Simulation summary

CaCo4Ge4Sr (space group #65)
functional: DFT (PBEsol)
Debye temperature (elastic): 405.6 K

Na3VS2Se2 (space group Cmm2)
functional: DFT (PBEsol)
Debye temperature (elastic): 133.0 K

Al6As5Sb (space group #8)
functional: PET-MAD-S 1.6 (machine-learned potential)
Debye temperature (elastic): 345.4 K

CV6Zn2 (space group #139)
functional: DFT (PBEsol)
Debye temperature (elastic): 506.9 K

Lu2S2Te (space group #164)
functional: DFT (PBEsol)
Debye temperature (elastic): 214.3 K

Pb3Zn2Se2Te3 (space group Cm)
functional: DFT (PBEsol)
Debye temperature (elastic): 136.7 K

In2AlGa3Sb6 (space group P1)
functional: MACE-MPA-0 (machine-learned potential)
Debye temperature (elastic): 218.5 K

BiCoS (space group #31)
functional: DFT-LDA
Debye temperature (elastic): 336.6 K